When O vacancy in the vicinity of the a-InGaZnO4/a-SiO2 interface (2.2 Å into the amorphous InGaZnO4 from interface 2, total charge +1, reaction: H in the O vacancy → the vacancy + H on a nearby anion) is calculated with r2SCAN + harmonic transition-state theory (remark: one path at one site in one model; the products have a lower arrangement; only H's modes are counted; no tunnelling; not checked against measurements), the hydrogen-to-deuterium isotope effect on the backward reaction rate at 125 °C is 5.1 and the hydrogen-to-deuterium isotope effect on the backward reaction rate at 400 °C is 2.7.
We ran r2SCAN + harmonic transition-state theory on O vacancy in the vicinity of the a-In3GaZn2O8/a-HfO2 interface (1.2 Å into the amorphous HfO2 from interface 2, total charge +1, reaction: H in the O vacancy → the vacancy + H on a nearby anion) (remark: one path at one site in one model; the products have a lower arrangement; only H's modes are counted; no tunnelling; not checked against measurements) and found that its hydrogen-to-deuterium isotope effect on the backward reaction rate at 125 °C is 3.8 and its hydrogen-to-deuterium isotope effect on the backward reaction rate at 400 °C is 2.3.
When a regular Si-O bond near the interface of HfO2/SiO2 on Si0.75Ge0.25(001) strained to Si (0.5 Å into the amorphous SiO2 from interface 1, the upper (001) face of Si0.75Ge0.25 against SiO2, total charge 0, reaction: Si-O + H2 → Si-H + H-O) is calculated with r2SCAN + harmonic transition-state theory (remark: one path at one site in one model; may include a change elsewhere in the stack; only H's modes are counted; no tunnelling; not checked against measurements), the hydrogen-to-deuterium isotope effect on the backward reaction rate at 125 °C is 4.1 and the hydrogen-to-deuterium isotope effect on the backward reaction rate at 400 °C is 2.6.
When a near-interface Si dangling bond with three C neighbours in SiO2 on the polar 4H-SiC surfaces (0.8 Å into the 4H-SiC from interface 1, the Si face, (0001), of 4H-SiC against SiO2, total charge 0, reaction: Si-Cl + H2O → Si-OH + HCl) is calculated with r2SCAN + harmonic transition-state theory (remark: one path at one site in one model; an end point may not be fully relaxed; the path dips below its end; only H's modes are counted, with one too many at the saddle; no tunnelling; not checked against measurements), the hydrogen-to-deuterium isotope effect on the backward reaction rate at 125 °C is 0.5 and the hydrogen-to-deuterium isotope effect on the backward reaction rate at 400 °C is 0.7.
When a Si dangling bond (backed by two Si and one O) near the interface of HfO2/SiO2 on Si(001) (0.5 Å into the Si from interface 4, the lower (001) face of Si against SiO2, total charge 0, reaction: Si-H + NH3 → Si-NH2 + H2) is calculated with r2SCAN + harmonic transition-state theory (remark: one path at one site in one model; the products have a lower arrangement; only H's modes are counted; no tunnelling; not checked against measurements), the hydrogen-to-deuterium isotope effect on the backward reaction rate at 125 °C is 2.4 and the hydrogen-to-deuterium isotope effect on the backward reaction rate at 400 °C is 2.2.
We ran r2SCAN + harmonic transition-state theory on an unsaturated bond on a Si atom bonded to three other Si atoms, close to the interface of SiO2 on Si(001), model 3 (0.8 Å into the Si from interface 2, total charge +1, reaction: Si-H + H on an anion → bare Si + H2) (remark: one path at one site in one model; the H2 is bound to the site; only H's modes are counted; no tunnelling; the same calculation in HSE06 missed its lab check) and found that its hydrogen-to-deuterium isotope effect on the backward reaction rate at 125 °C is 1.8 and its hydrogen-to-deuterium isotope effect on the backward reaction rate at 400 °C is 1.8.
We ran r2SCAN + harmonic transition-state theory on a normal Si-Si bond near the interface between SiO2 and Si0.5Ge0.5(001) strained to the Si lattice constant (1.6 Å into the Si0.5Ge0.5 from interface 1, total charge 0, reaction: Si-Si + H2 → Si-H + H-Si) (remark: one path at one site in one model; only H's modes are counted; no tunnelling; not checked against measurements) and found that its hydrogen-to-deuterium isotope effect on the backward reaction rate at 125 °C is 3.0 and its hydrogen-to-deuterium isotope effect on the backward reaction rate at 400 °C is 2.0.